Simulation summary

Task: estimate the r²SCAN result for La3Ni2Ga3 (C2/m).
Answer: interband ε2 (3 eV) 12 and interband ε2 (5 eV) 6.9

Task: estimate the r2SCAN+rVV10 result for rhombohedral Rb<sub>6</sub>Au<sub>2</sub>OF (R-3m).
Answer: interband ε2 (3 eV) 0.70 and interband ε2 (5 eV) 4.1

Task: estimate the r²SCAN result for monoclinic Li<sub>6</sub>Sb<sub>2</sub>S<sub>7</sub> (C2/m).
Answer: interband ε2 (3 eV) 5.7 and interband ε2 (5 eV) 6.1

Q: What does r²SCAN give for trigonal TiNi<sub>2</sub>P<sub>2</sub> (P-3m1)?
A: The interband ε2 (3 eV) is 14 and the interband ε2 (5 eV) is 7.1.

Q: What does r²SCAN give for PdAu2Ga6 (Immm)?
A: The interband ε2 (0.5 eV) is 46, the interband ε2 (0.75 eV) is 38, the interband ε2 (1 eV) is 29, the interband ε2 (1.25 eV) is 20, the interband ε2 (1.5 eV) is 16 and the interband ε2 (2 eV) is 15.

Q: What does r²SCAN give for hexagonal YAl<sub>2</sub> (P6<sub>3</sub>/mmc)?
A: The interband ε2 (0.5 eV) is 72, the interband ε2 (0.75 eV) is 42, the interband ε2 (1 eV) is 33, the interband ε2 (1.25 eV) is 26, the interband ε2 (1.5 eV) is 20 and the interband ε2 (2 eV) is 28.

Task: estimate the r²SCAN result for monoclinic Nb<sub>2</sub>W<sub>3</sub>Mo<sub>2</sub> (C2/m).
Answer: interband ε2 (3 eV) 22 and interband ε2 (5 eV) 24

Task: estimate the r²SCAN result for cubic Ca<sub>2</sub>Ta<sub>2</sub>O<sub>6</sub>F (Fd-3m).
Answer: interband ε2 (3 eV) 0.21 and interband ε2 (5 eV) 3.7